Calculated properties

r2SCAN+rVV10 run on amorphous Al2O3 with OH (rearranged, 5.4 HCl adsorbed per nm²), in-plane supercell area: 1.11 nm2 (remark: a rebuilt layer, which a real surface needn't reach; one patch of a glass that a learned potential made) finished: mean net atomic charge (Bader) before modification, surface Al that gains 1 added Cl neighbours = 2.58 e, mean atoms-in-molecules (AIM) Bader charge after the modification for surface Al having 1 added Cl in its coordination shell = 2.57 e, average backbond length to O before the modification for surface Al bound to 1 of the added Cl (intact backbonds only) = 1.772 Å, mean Al–O back-bond length after modification, intact back bonds of surface Al bonded to 1 added Cl = 1.806 Å
ωB97M-V//PBE0-D3(BJ) run on the gas-phase reaction CoF2 + H2 → CoHF + HF (remark: not checked against measurements) finished: 298 K reaction enthalpy = 98.0 kJ mol⁻¹, G(products) − G(reactants) at 298 K and 1 bar = 90 kJ mol⁻¹, G(products) − G(reactants) at 500 K and 1 bar = 85 kJ mol⁻¹, G(products) − G(reactants) at 700 K and 1 bar = 81 kJ mol⁻¹
DFT-LDA run on Mg/F co-substituted rutile TiO2 (1 Ti-site Mg and 2 O-site F per 16 f.u.), lowest-energy config. found, stress = 0, SG C2/m (remark: not checked against measurements) finished: calculated band gap = 1.96 eV
rev-vdW-DF2 run on CH2CC adsorbed on the Al/Ir-terminated IrAl(110) surface finished: shortest adsorbate-to-substrate C–Ir bond distance = 1.94 Å, shortest adsorbate-to-substrate C–Al bond distance = 2.24 Å, longest carbon-carbon bond length in the adsorbate = 1.42 Å, C-H bond length of the adsorbed species = 1.09 Å
r2SCAN with a full core hole run on a-InGaZnO4, O atom (neighbours Ga at 2.05 Å (which has 6 O), Zn at 2.05 Å (5 O), Ga at 2.09 Å (4 O), In at 2.15 Å (5 O); 2.85 Å from the defect) at an O vacancy (charge 0; the missing O was bonded to 2 Ga and 1 Zn; nearest metals Ga at 1.6 Å, Zn at 1.6 Å, Ga at 1.7 Å, Zn at 3.1 Å and In at 3.3 Å), smeared by 1 eV, energy axis anchored to the peak position measured for ZnO (remark: not checked against measurements; a learned potential made the glass) finished: O K-edge absorption intensity at the top of peak 1 of 4 (as a cross section) = 1.08 Mb, O K-edge absorption cross section at the 2nd of 4 peaks = 0.76 Mb, oxygen K-edge X-ray absorption cross section at peak 3 of 4 = 0.64 Mb, O K-edge NEXAFS peak height (absolute cross section, 4th of 4 peaks) = 0.39 Mb
HSE06-D3(BJ)//r2SCAN+rVV10 with a ωB97M-V cluster correction run on (OH + H)/Si0.5Ge0.5(100) (one Si–OH and one Ge–H per dimer, alternate sides of the row), etch step (*Ge)(*GeH)(*Si)Si(OH) + HF(g) + H2O(g) → (*Ge)(*GeH)(*Si)SiF + H2O(g) + H2O(g) (HF replacing OH, with H2O as the proton's relay), silicon atom with starting bonds of 1.66 Å to oxygen, 2.36 Å to silicon and 2.40 and 2.47 Å to germanium, losing the 1.66 Å bond, 1.22 nm² simulation cell (remark: r2SCAN+rVV10 missed its lab check on barriers; one random arrangement of the alloy; the saddle covers only part of the step) finished: E(TS) − E(adsorbed reactants) = 0.58 eV, transition state energy ETS referenced to the free reactants = -0.61 eV, energy barrier for the back reaction from the adsorbed product complex = 0.55 eV, largest forward energy span between any two states of the reaction profile, including desorption = 0.79 eV
RPBE run on Σ67 (776)[1-10] symmetric tilt grain boundary in bcc W (remark: the same calculation in r2SCAN missed its lab check) finished: grain boundary energy = 2.410 J m⁻²
HSE06+rVV10 on r2SCAN+rVV10 geometries run on Pt single atom on defective free-standing 1H-WSe2 monolayer with a four-atom vacancy (1 W + 3 neighbouring Se) cut from the upper side, adsorbed from above, 77-atom sheet supercell finished: HOMO energy relative to the vacuum level on the atom's side = -5.52 eV, LUMO energy relative to the vacuum level on the atom's side = -4.72 eV